Simulation summary

| Formula | Space group | Functional | Remark | Theoretical band-gap energy [eV] |
|---|---|---|---|---|
| orthorhombic Hf2AlSi | Amm2 | r2SCAN | - | 0.00 |
| monoclinic RuAsTe | P21/c | G0W0 with spin-orbit coupling | - | 0.56 |
| Y5ScN6 | C2/m | HSE06 | - | 1.07 |
| monoclinic Na5IO6 | C2/m | HSE06 | - | 3.98 |
| tetragonal CaSn4Te5 | I4/mmm | HSE06 | - | 0.53 |
| orthorhombic CsNdCdTe3 | Cmcm | HSE06 | 4f levels left out | 2.15 |
| cubic Rh7Pt | Fm-3m | r2SCAN | - | 0.00 |
| rhombohedral ordered Sr0.25Ca0.75O | R-3m | r2SCAN | - | 3.97 |